First-principles data

Compound  Case  Functional  Remark  Highest occupied state of the slab's upper half relative to the vacuum level [eV]  Lowest empty level of the top half of the slab, measured from vacuum [eV]
GaN(10-10), with one NH2 on each top Ga and one H on each top N, after adsorbing 2.0 HF per nm²  0.99 nm² cell  r2SCAN+rVV10  -  -5.53  -2.72
β-Si3N4(10-10) (4.5 NH2/nm², 4.5 NH/nm²) after Cl substitution of 1.5 NH2/nm²  1.32 nm² surface cell  r2SCAN+rVV10  -  -5.31  -0.92
4H-SiC(000-1) with each top C singly capped by H, 6.1 H per nm² of which are replaced by F  0.98 nm² surface cell  r2SCAN+rVV10  a rebuilt layer, which a real surface needn't reach; on the hexagonally stacked one of this polytype's two terraces; this method missed its lab check on level shifts  -5.82  -3.52
H-passivated Si(110) (one H per top Si atom) in which 9.6 H/nm² have been swapped for I  1.25 nm² surface cell  r2SCAN+rVV10  a rebuilt layer, which a real surface needn't reach; this method missed its lab check on level shifts  -5.10  -4.32
α-quartz SiO2(10-10) with 7.6 vicinal silanols per nm², after replacing 2.3 OH per nm² by F  1.31 nm² surface cell  HSE06//r2SCAN+rVV10  -  -9.27  -1.33
bixbyite-structure Y2O3(111) slab, originally clean, partially S-exchanged (0.5 O per nm² replaced)  1.94 nm² surface cell  HSE06//r2SCAN+rVV10  -  -5.80  -2.10
SrTiO3(001) (tetragonal, SrO-terminated), bare before adsorption of 0.8 HBr per nm²  1.21 nm² surface cell  r2SCAN+rVV10  -  -5.37  -2.86
Ge(100)(2×1)-H (one H atop each dimer atom) with 4.7 Br per nm² substituted for H  1.28 nm² surface cell  r2SCAN+rVV10  this method missed its lab check on level shifts  -5.97  -4.61